DFT results

hybrid DFT (HSE06) gives an atomically thin sheet of CrClBr₂ (C2/m) (1 layer) a CBM depth below vacuum of 4.42 eV.

r²SCAN+rVV10 gives neutral antisite platinum on the palladium sublattice (PtPd) in MnPt₄PdAs (P4/mmm) (28-atom cell) a near-Fermi-level density of states (DOS, window half-width ≈ 0.4 eV) of 0.383 states/eV per atom, a degree of spin polarisation around E_F of 22.98 %, a total spin magnetic moment of the cell of 18.61 μB and a largest single-site spin moment (m_max) of 4.255 μB.

DFT (r2SCAN) gives a neutral silver-site vacancy (VAg) in Ba₂Mg₃Ag (R3̄m) (24-atom cell) a near-Fermi-level density of states (DOS, window half-width ≈ 0.4 eV) of 0.843 states/eV per atom.

r²SCAN+D3(BJ)-ATM gives 1T-titanium(IV) selenide (P3̄m1) (remark: doubtful: the average over energy may be far from the value at the Fermi level itself, and can even change the other way) a near-Fermi-level density of states (DOS, window half-width ≈ 0.4 eV) of 0.288 states/eV per atom.

DFT (LDA) predicts that neutral nitrogen at an interstitial site (Nᵢ) in CaScS₂ (R3̄m) (28-atom cell) has a near-Fermi-level density of states (DOS, window half-width ≈ 0.4 eV) of 0.338 states/eV per atom.

DFT (PBEsol) gives CaLaAgSe3 (P21/m) a Debye characteristic temperature from elastic data of 213.5 K.

hybrid DFT (HSE06) predicts that a magnesium substitutional on silver (MgAg) (13-fold site) in Ag₄CuIn (P4/mmm) (1 in 16) (remark: doubtful) has a near-Fermi-level density of states (DOS, window half-width ≈ 0.4 eV) of 0.266 states/eV per atom.

PET-OMat-S (machine-learned potential) gives Hf₄CuGa (P4/mcc) a softest optical mode frequency at q = 0 (negative if unstable) of 65.02 cm^-1.